silicon (100)-(2×1) surface with one OH group and one hydrogen atom per dimer and the groups lined up on one side of the row, band of the Si-O stretch of OH bonded to Si (one mode per cell) at the reacting site before the step O-H* + SiMe3(NMe2) → O-SiMe3* + HNMe2, 1.2 nm² supercell
functional: r2SCAN+rVV10
vibrational frequency in the harmonic approximation: 811 cm-1
harmonic frequency with H replaced by D: 820 cm-1

otherwise clean GaN(10-10), band of the bend of GaH bonded to three N (mixed with the skeletal bend at NH bonded to three Ga; one mode per cell) at the reacting site before the step H* + H* → H2(g) (at two bonded surface atoms (Ga-H and N-H)), 1.3 nm² supercell
functional: r2SCAN+rVV10
vibrational frequency in the harmonic approximation: 643 cm-1

hydroxylated m-HfO2(-111) with 2.3 terminal and 2.3 bridging OH groups per nm², band of the Si-N stretch of N bonded to two C, Hf and Si (mixed with the skeletal bend at N bonded to two C, Hf and Si; symmetric Si-C stretch of CH3 bonded to Si; one mode per cell) at the reacting site after the step O-H* + SiMe2(NMe2)2 → O-SiMe2(NMe2)* + HNMe2, 1.3 nm² supercell
functional: rev-vdW-DF2
remark: such values missed their lab check in r2SCAN+rVV10; the product may have lower forms
vibrational frequency in the harmonic approximation: 583 cm-1

quartz (silica) (P3221, trigonal), B_Si–B_Si complex, charge -1, C1 symmetry, local vibrational mode: the highest of 3, in a phonon gap
functional: DFT-r2SCAN
remark: its lab check passed, but had no case like this
vibrational frequency in the harmonic approximation: 932 cm-1
harmonic LVM frequency with the defect's B pair as ¹⁰B–¹⁰B instead of ¹¹B–¹¹B: 953 cm-1
harmonic LVM frequency (²⁸Si → ³⁰Si at one nearby Si): 928 cm-1

Si0.5Ge0.5(100)-(2×1) with the single dangling bond of every dimer atom passivated by H, band of the Si-H stretch of SiH bonded to two Ge and Si (one mode per cell) at the reacting site before the step Si-H* + MoO2Cl2 → Si-MoO2Cl* + HCl, 1.2 nm² supercell
functional: r2SCAN+rVV10
remark: one random arrangement of the alloy
vibrational frequency in the harmonic approximation: 2158 cm-1
Morse-corrected vibrational frequency: 2077 cm-1
harmonic frequency with H replaced by D: 1553 cm-1

gaseous FeOF2⁻, sextet, anion of: difluorooxoiron
functional: ωB97X-D3(BJ)
harmonic wave number ν̃ of vibration 1 of 6 in order of increasing energy: 165 cm-1
harmonic wave number ν̃ of vibration 2 of 6 in order of increasing energy: 166 cm-1
harmonic wave number ν̃ of vibration 3 of 6 in order of increasing energy: 184 cm-1
harmonic wave number ν̃ of vibration 4 of 6 in order of increasing energy: 529 cm-1
harmonic wave number ν̃ of vibration 5 of 6 in order of increasing energy: 541 cm-1
harmonic wave number ν̃ of vibration 6 of 6 in order of increasing energy: 848 cm-1

hydroxylated MgO(111), with 13.1 bridging OH per nm², band of the O-H stretch of weakly hydrogen-bonded OH bonded to Hf and three Mg (2 modes per cell) at the reacting site after the step O-H* + HfCl4 → O-HfCl3* + HCl, 0.9 nm² supercell
functional: rev-vdW-DF2
remark: such values missed their lab check in r2SCAN+rVV10; the product may have lower forms
intensity-weighted average harmonic wavenumber: 3552 cm-1

clean Ru(0001) surface, band of the umbrella of CH3 bonded to C (one mode per cell) at the reacting site after the step EtSH → SEt* + H* (EtSH dissociates at a bond to H), 1.0 nm² supercell
functional: rev-vdW-DF2
remark: such values missed their lab check in r2SCAN+rVV10; the product may have lower forms
vibrational frequency in the harmonic approximation: 1355 cm-1

gaseous ReO3⁻, singlet, anion of: rhenium trioxide
functional: ωB97X-D3(BJ)
harmonic wave number ν̃ of vibration 1 of 6 in order of increasing energy: 143 cm-1
harmonic wave number ν̃ of vibration 2 of 6 in order of increasing energy: 309 cm-1
harmonic wave number ν̃ of vibration 3 of 6 in order of increasing energy: 309 cm-1
harmonic wave number ν̃ of vibration 4 of 6 in order of increasing energy: 971 cm-1
harmonic wave number ν̃ of vibration 5 of 6 in order of increasing energy: 972 cm-1
harmonic wave number ν̃ of vibration 6 of 6 in order of increasing energy: 1031 cm-1

IGZO (InGaZnO4) (P2/m, monoclinic), V_In–N_O complex, Ga and Zn ordered in rows, charge +2, C1 symmetry, local vibrational mode: the 2nd highest of 3, an asymmetric O-N-O stretch
functional: HSE06 at r2SCAN's lattice
remark: its lab check passed, but had no case like this
vibrational frequency in the harmonic approximation: 1295 cm-1

gaseous CuCl(OH)⁻, singlet, anion of: chloro(hydroxo)copper
functional: ωB97X-D3(BJ)
harmonic wave number ν̃ of vibration 1 of 6 in order of increasing energy: 138 cm-1
harmonic wave number ν̃ of vibration 2 of 6 in order of increasing energy: 142 cm-1
harmonic wave number ν̃ of vibration 3 of 6 in order of increasing energy: 322 cm-1
harmonic wave number ν̃ of vibration 4 of 6 in order of increasing energy: 554 cm-1
harmonic wave number ν̃ of vibration 5 of 6 in order of increasing energy: 680 cm-1
harmonic wave number ν̃ of vibration 6 of 6 in order of increasing energy: 3878 cm-1

gaseous NH2F⁻, doublet, in loosely held pieces, anion of: fluoroamine
functional: ωB97X-D3(BJ)
harmonic wave number ν̃ of vibration 1 of 6 in order of increasing energy: 300 cm-1
harmonic wave number ν̃ of vibration 2 of 6 in order of increasing energy: 466 cm-1
harmonic wave number ν̃ of vibration 3 of 6 in order of increasing energy: 757 cm-1
harmonic wave number ν̃ of vibration 4 of 6 in order of increasing energy: 1607 cm-1
harmonic wave number ν̃ of vibration 5 of 6 in order of increasing energy: 2590 cm-1
harmonic wave number ν̃ of vibration 6 of 6 in order of increasing energy: 3404 cm-1

4H-silicon carbide, H_i–C_i complex, 4H polytype, charge -1, C1 symmetry, local vibrational mode: the 3rd highest of 7 found about its light atoms, an asymmetric C-C-Si stretch
functional: RPBE at r2SCAN's lattice
remark: further local modes may be missing
vibrational frequency in the harmonic approximation: 1328 cm-1

bixbyite indium oxide, C_O–Al_In complex, charge +2, C1 symmetry, local vibrational mode: the highest of 7
functional: DFT-r2SCAN
remark: its lab check passed, but had no case like this; the structure may be metastable in r2SCAN
vibrational frequency in the harmonic approximation: 1398 cm-1
harmonic vibrational wavenumber after ¹²C → ¹³C isotopic substitution of the defect's C: 1364 cm-1

ordered Hf0.5Zr0.5O2 (Pc, monoclinic), H_i–Sc_Hf complex, polar orthorhombic phase, Hf and Zr in alternate (001) planes, charge +1, C1 symmetry, local vibrational mode: the 2nd highest of 3, a bend or wag of H across its bond to O
functional: PBEsol at r2SCAN's lattice
vibrational frequency in the harmonic approximation: 949 cm-1

Si2N2O (Cmc21), O on N's site next to interstitial H, charge 0, C1 symmetry, local vibrational mode: the highest of 2, mainly a stretch of Si-H
functional: RPBE at r2SCAN's lattice
vibrational frequency in the harmonic approximation: 2360 cm-1